Formula & Space group & System & Theory & Remark & Result \\
\hline
Rh2InSi & P4/mmm & Sn substituting for In, 1 in 8 & r2SCAN & - & lattice parameter a 2.904 angstrom; c-axis length 6.968 angstrom; doped-site bond distance d$_{avg}$, averaged over the 12 nearest neighbours 2.913 angstrom; relative variation of the volume per atom 0.251 % \\
rock-salt YSb & Fm-3m & (001) surface, 9.2 Å film & r²SCAN+rVV10 & - & DOS near E$_F$ (about ±0.2 eV) 0.092 states/eV per atom \\
cubic Ni$_2$As(111) surface & Fm-3m & 9.3 Å film & r²SCAN+rVV10 & - & DOS near E$_F$ (about ±0.2 eV) 0.763 states/eV per atom \\
orthorhombic La$_2$OSe$_2$ & Cmcm & - & Hartree-Fock & - & onset of the high-absorption region (α ≥ 10/μm) 8.524 eV; power reflection coefficient at 589 nm 12.29 %; index of refraction n for 589 nm light 2.079; extinction coefficient κ (λ = 589 nm) 0.000; index of refraction n for 193 nm light 2.360; extinction coefficient κ (λ = 193 nm) 0.000 \\
FeCoNi & Imm2 & Pt substituting for Ni, 1 in 9 & PBEsol & - & substitution energy -0.18 eV \\
trigonal AlCo$_4$W & P-3m1 & - & r²SCAN+rVV10 & - & DOS near E$_F$ (about ±0.4 eV) 0.937 states/eV per atom; near-E$_F$ spin polarization -40.31 %; maximum local spin moment 1.841 μB \\
tetragonal TiHf$_3$C$_2$N$_2$ & P4/mmm & neutral nitrogen antisite on the carbon site (N$_{C}$) (next to 6 Hf), 32-atom cell, from the pure elements & PET-OMat-S (machine-learned potential) & - & E$_f$ -1.66 eV \\
tetragonal In$_{10}$NiLa$_2$ & I4/mmm & neutral lanthanum vacancy defect (Vac$_{La}$), 26-atom cell & PBEsol & doubtful & DOS near E$_F$ (about ±0.4 eV) 0.340 states/eV per atom \\
monoclinic NiC$_4$N$_2$H$_8$O$_4$ & C2/m & 2D sheet, 2 layers & rVV10 & doubtful & electron effective mass m* 1.49 m0 \\
monoclinic V$_2$Te$_3$ & C2/m & 2D sheet, 2 layers & rVV10 & - & DOS near E$_F$ (about ±0.2 eV) 0.692 states/eV per atom \\
orthorhombic GaB$_2$P$_3$(100) surface & Imm2 & 10.1 Å film & N12 & - & computed band gap 0.73 eV \\
trigonal Cu$_2$Pt$_7$ & P-31m & - & HSEsol & - & computed band gap 0.00 eV \\
ZnB2C8N8 & P-3m1 & sheet, 2 layers & HSE06+D3 & - & E$_{vac}$ − E$_{CBM}$ 4.30 eV \\
orthorhombic Ge$_3$Si & Pmc2$_1$ & neutral germanium vacancy defect (Vac$_{Ge}$) (site 2 of 3), 32-atom cell & r2SCAN & doubtful: the result may have an error that comes from the set-up or the analysis & mean outward NN displacement Δr around the defect -0.599 angstrom \\
tetragonal AgSc$_3$Cd$_2$ & P4/mmm & - & MACE-MPA-0 (machine-learned potential) & - & incompressibility 66 GPa \\
1T-HfTe2 & P-3m1 & Br substituting for Te, 1 in 18 & LDA+SOC & - & DOS near E$_F$ (about ±0.4 eV) 0.346 states/eV per atom \\